Calculated properties

Compound; Case; Theory; Remark; ε(-2/-3) − E_VBM (monoclinic HfO2) [eV]; (-2/-3) charge transition level below the CBM of monoclinic HfO2 [eV]; -2/-3 CTL referenced to the VBM of amorphous SiO2 [eV]; Trap level (-2/-3) below E_C of a-SiO2 [eV]
W on Hf's site near the interface of monoclinic HfO2(001) on amorphous SiO2; 1.1 Å into the monoclinic HfO2 from interface 2, at a site bonded to 7 O; HSE06 hybrid DFT; "one site in one model; one charge is only metastable; includes a wider rearrangement of the stack; this method missed its lab check"; 5.74; -0.06; 6.35; 1.12